At the rev-vdW-DF2 level, a neutral arsenic vacancy defect (Vac_As) (next to 1 Ga and 3 In) in InGaAs2 [I-42m] (relative to the pure elements, supercell of 32 atoms) (remark: doubtful: it includes the strain energy of another functional's geometry) shows a defect formation energy of 1.80 eV.

At the N12 level, BaCaMn2O5 [P4/mmm] (remark: not the ground state) shows a magnetic moment of 0.83 Bohr magnetons per atom.

According to vdW-DF-cx, a (001) thin film of LaRuIn4 (thickness ≈ 15 Å, indices referred to the ordered cell, Sn substituted for the outermost In) has a DOS within ~0.2 eV of EF of 0.440 states/eV per atom.

According to vdW-DF3-opt2, Hf2Zr3Se4Te6 [Cm] has a DOS within ~0.4 eV of EF of 0.272 states/eV per atom.